the reaction MoF5* + SiH3* → MoF4* + SiH3F* on the Si-terminated Mo5Si3(110) surface was studied in optB88-vdW//rev-vdW-DF2 (remark: this method puts whole depositions too far uphill), where its reaction energy relative to isolated adsorbed species, without coadsorbate interactions equals 0.02 eV.

CH3OH* dissociation to CH2OH* + H* at the (100) surface of rhodium was studied in optB88-vdW//rev-vdW-DF2 (remark: not checked against measurements), where its reaction energy relative to isolated adsorbed species, without coadsorbate interactions equals -0.16 eV.

I abstraction from CH3CH2I* to give C2H5* and I* on Ru(0001) bearing 1.3 PhEt per nm² (1.59 nm² cell, PhEt: ethylbenzene) was studied in rev-vdW-DF2 (remark: not checked against measurements), where its reaction energy relative to isolated adsorbed species, without coadsorbate interactions equals -1.48 eV.

Within rev-vdW-DF2, the reaction CH2C(CH)CH2* → CH2C(C)CH2* + H* on Al/Cu-terminated η2-CuAl(001) (axes b < c < a) (remark: not checked against measurements) is found to have a reaction energy relative to isolated adsorbed species, without coadsorbate interactions of 0.63 eV.

Within optB88-vdW//rev-vdW-DF2, acac* + NH3* → Hacac* + NH2* on Ir(100) (Hacac: acetylacetone (enol), acac: acetylacetonate) (remark: not checked against measurements) is found to have a reaction energy relative to isolated adsorbed species, without coadsorbate interactions of -0.19 eV.

Within optB88-vdW//rev-vdW-DF2, the CH3NH* → CH2NH* + H* step on the (101) face of Al/Cu-terminated θ-CuAl2 (remark: not checked against measurements) is found to have a reaction energy relative to isolated adsorbed species, without coadsorbate interactions of 0.52 eV.

Within RPBE//rev-vdW-DF2, the elementary step SiHI2* → SiI2* + H* at the Si/Ti-terminated (0001) surface of Ti5Si3 (remark: not checked against measurements; the program warned about an electronic state) is found to have a reaction energy relative to isolated adsorbed species, without coadsorbate interactions of -0.86 eV.

The reaction La-O + HCl → La-Cl + H-O of one molecule with one La-O bond in non-crystalline La2O3 (typical-bond average, N = 3) was studied in rev-vdW-DF2 on r2SCAN+rVV10 geometries (remark: the same calculation in r2SCAN+rVV10 missed its lab check on reaction energies; a learned potential made the glass; the search is unsure in glasses with a metal; at some sites the attacked bond doesn't fully break; at some sites it includes a lasting rearrangement of the glass), where its ΔrE relative to the infinitely separated molecule and glass, negative if exoergic equals -1.39 eV.

Within HSE06-D3(BJ)//r2SCAN+rVV10, the reaction N-Zr(NH2)2(NMe2)* + NH3 → N-Zr(NH2)3* + HNMe2 (co-reactant's ligand exchange; following N-H* + Zr(NMe2)4 → N-Zr(NMe2)3* + HNMe2 and then N-Zr(NMe2)3* + NH3 → N-Zr(NH2)(NMe2)2* + HNMe2 and then N-Zr(NH2)(NMe2)2* + NH3 → N-Zr(NH2)2(NMe2)* + HNMe2; the grafted Zr is bonded to one N, one NH and one NH2 of the surface) on β-Si3N4(0001) with 6.0 NH2 and 6.0 NH per nm² (1.50 nm² cell) (remark: not checked against measurements) is found to have a final-state energy with the by-product desorbed, referenced to the isolated reactants of 0.23 eV, an E(separated products) − E(separated reactants) at the best site found of 0.17 eV, a pre-desorption reaction energy E_rxn (vs. separated reactants) of -0.19 eV and a ΔE for desorption of the volatile product of 0.43 eV.

Within RPBE//r2SCAN+rVV10, the ligand transfer F* + TiCl4 → Cl* + TiFCl3, which hands Cl to a top Al atom (originally bonded to 3 O and 3 F; already with 2 Cl in place of as many F) on fluorinated α-Al2O3(0001) with 15.3 F/nm² (1.37 nm² surface cell) (remark: not checked against measurements; a state may be metastable) is found to have a ΔEr between separated reactants and separated products, surface in its lowest-lying structure found of 1.34 eV.

Within optB88-vdW//rev-vdW-DF2, the fragmentation of adsorbed Al(CH2CHCH2)(CH3)2 into Al(CH2CHCH2)(CH3) and CH3 adspecies on Al-terminated Ni2Al3(10-11) (remark: this method puts whole depositions too far uphill) is found to have a reaction energy relative to isolated adsorbed species, without coadsorbate interactions of -0.32 eV.

Within PBE0-D3(BJ) on r2SCAN+rVV10 geometries, the reaction In-O + H2 → In-H + H-O of one molecule with one In-O bond in amorphous InGaZnO4 (at one 2.19 Å bond picked as typical, with the attacked In bonded to 6 O, and the leaving O to 4 In at angles of 108°, 112° and 139° to the bond) (remark: the same calculation in r2SCAN+rVV10 missed its lab check on reaction energies; a learned potential made the glass; other bonds change too; the search is unsure in glasses with a metal; reducing the cations instead may be far more favourable) is found to have a ΔrE relative to the infinitely separated molecule and glass, negative if exoergic of 1.14 eV.